zinc-blende boron nitride | GGA-PBEsol | B–N distance to the 4 nearest N neighbors: 1.56 angstrom | B–N stretching force constant for the 4 nearest N neighbors: 10.0 eV/Å²
2H-aluminum nitride, Bᵢ, q = +1 | HSE06 hybrid DFT | nearest-neighbor B–N distance: 1.28 angstrom | radial force constant of the shortest B–N pair: 63.7 eV/Å² | nearest-neighbor B–Al distance: 1.97 angstrom | radial force constant of the shortest B–Al pair: 15.4 eV/Å² | 2nd to 4th shortest B–Al interatomic distance: 2.41 angstrom | B–Al stretching force constant for the 2nd to 4th nearest Al atoms: 3.5 eV/Å²